Computed values

SrMg2In2 in I4/mmm; hybrid DFT (HSE06) (remark: without LO-TO splitting); maximum zone-center phonon frequency (no LO-TO splitting) 287 1/cm